Simulation summary

Calculations on a 2D sheet of rhombohedral ZnSiS3 (R3m, rhombohedral) (1-layer slab) with PBE+D3(BJ) (remark: doubtful) yield a work function of 6.36 eV.

With DFT-PBEsol, we obtain for the (110) facet of orthorhombic Al2Cu (Immm, orthorhombic) (film thickness 11.3 Å) a work function of 4.08 eV.

With PBE+D3(BJ), we obtain for a sheet of NbMoS4 (Cm) (2 layers) a work function of 6.04 eV.

Calculations on the (010) facet of orthorhombic Pd5PtGe3 (Amm2, orthorhombic) (film thickness 5.8 Å) with vdW-DF-cx yield a work function of 4.58 eV.

With DFT-PBE, we obtain for a (110) film of MnSb4 (about 8 Å thick, with Bi for the outermost Sb) a work function of 4.27 eV.

With r²SCAN+D3(BJ), we obtain for the (110) facet of CsCl-type LiPb (film thickness 14.9 Å) a work function of 3.56 eV.

With DFT-PBEsol, we obtain for a film with its surfaces parallel to the (110) planes of AuIn (~8 Å thick, outermost Au replaced by Ni) a work function of 4.41 eV.

Calculations on the (001) facet of rutile VO2 (P42/mnm, tetragonal) (film thickness 5.6 Å) with DFT-PBEsol yield a work function of 4.81 eV. Measurements on VO2 (P21/c) find a work function of 4.81 eV.